compound, space group, method, colour CIELAB (L*), colour CIELAB (a*), colour CIELAB (b*), colour CIELAB (C*)
Y6As2P3Te, C2/m, DFT-r2SCAN, 65, -1, 0.00, 1
CaAg4Au8, I4/mmm, DFT-r2SCAN, 88, -1, 21, 21